Computed values

Hf2ZrVN4 [Cmmm] was studied in PBE (remark: doubtful: it includes the strain energy of another functional's geometry), where its ΔH_mix relative to Hf3VN4 (Cmmm) and Zr3VN4 (Cmmm) equals -4.395 meV per atom.